Computed values

Crystal & Space group & Method & Formation energy [eV/atom] \\
\hline
Ce$_{2}$Ni$_{2}$Si$_{2}$Y & R$\bar{3}$m, rhombohedral & r²SCAN & -0.69 \\
KNa$_{3}$Te$_{6}$Th$_{2}$ & C2/m, monoclinic & r²SCAN+rVV10 & -1.34 \\
Al$_{5}$FeZr & P4/mmm, tetragonal & r²SCAN & -0.39 \\
F$_{5}$K$_{2}$Ni & P4/mmm, tetragonal & r²SCAN+U & -2.57 \\
Ru$_{2}$Si & C2/m, monoclinic & r²SCAN & -0.38 \\
Al$_{3}$Pd$_{2}$U & P6/mmm, hexagonal & r²SCAN & -0.72 \\
AsNa$_{3}$Sb$_{2}$Sr$_{3}$ & P$\bar{6}$2m, hexagonal & r²SCAN+rVV10 & -1.03 \\
Au$_{4}$Ge$_{4}$Zr$_{3}$ & Pm, monoclinic & r²SCAN & -0.48 \\
AuGeInSe$_{3}$ & Cmcm, orthorhombic & r²SCAN & -0.33 \\
BiNi$_{2}$Te$_{2}$ & P6$_{3}$/mmc, hexagonal & r²SCAN+rVV10 & -0.18 \\
Hf$_{2}$ZnZr & P4/mmm, tetragonal & r²SCAN & -0.11 \\
C$_{16}$H$_{21}$NO$_{2}$ & P2$_{1}$, monoclinic & r²SCAN+rVV10 & -0.17 \\